the SrLaSi4 (100) surface (I-4m2) (slab thickness = 8.7 Å) was studied in LDA, where its DOS within ~0.2 eV of E_F equals 0.524 states/eV per atom.

the BaIr (11-20) surface (R-3m) (slab thickness = 6.5 Å) was studied in LDA, where its DOS within ~0.2 eV of E_F equals 1.001 states/eV per atom and its maximum atom-resolved spin moment equals 0.000 μB.